First-principles data

Task: estimate the r2SCAN+rVV10 result for Rb2OsO4 in I4/mmm.
Answer: E_form -1.51 eV/atom

Q: What does r2SCAN meta-GGA give for MnNi3H2 in P4/mmm?
A: The E_form is -0.11 eV/atom.

Q: What does r2SCAN+U give for A-site-ordered perovskite CeCu3Fe4O12?
A: The E_form is -1.64 eV/atom.

Q: What does r2SCAN meta-GGA give for EuPt2As2 in P4/nmm?
A: The E_form is -0.88 eV/atom.